HSE06 predicts that Sc2NO (R-3m) has a heat of formation of -2.6 eV/atom.

PET-MAD-S 1.6 (machine-learned potential) predicts that In2PN (P3m1) has a heat of formation of -0.1 eV/atom.

PBEsol predicts that cesium trifluoride (CsF3) (R-3m) has a heat of formation of -1.5 eV/atom.

As measured, HgBr2 (Cmc21) has a formation enthalpy of -170.7 kJ/mol, or -0.5897 eV/atom (298 K). optB88-vdW gives HgBr2 (P3m1) a heat of formation of -0.7 eV/atom.

WC gives Zr4NiPd (I422) (remark: doubtful: it includes the strain energy of another functional's geometry) a heat of formation of -0.4 eV/atom.

In experiments on CaNb2O6 (Pbcn), the formation enthalpy is -2675.2 kJ/mol (298 K). optPBE-vdW predicts that calcium metaniobate (CaNb2O6) (C2/m) has a heat of formation of -3.1 eV/atom.

RPA@r²SCAN gives TaCu2 (Fmmm) a heat of formation of 0.1 eV/atom.

LDA gives NaTl3Br4 (Cmmm) a heat of formation of -1.2 eV/atom.

PBEsol predicts that NaCP (Cc) has a heat of formation of 0.7 eV/atom.

LDA predicts that In3GaN3Sb (Pmm2) has a heat of formation of -0.1 eV/atom.

BLYP predicts that RbIrSe2 (R-3m) has a heat of formation of -0.6 eV/atom.

LAK predicts that Ti6PdIn (Pm-3) (remark: doubtful: it includes the strain energy of another functional's geometry) has a heat of formation of -0.1 eV/atom.